Calculated properties

The (01-15) surface of La2Al2Si2As (space group R-3m, rhombohedral) was studied in r²SCAN+rVV10, where its workfunction equals 3.35 eV.
The (20-1) surface of Ca3Sc8In3S16 (space group C2/m, monoclinic) was studied in r²SCAN+rVV10, where its workfunction equals 3.66 eV.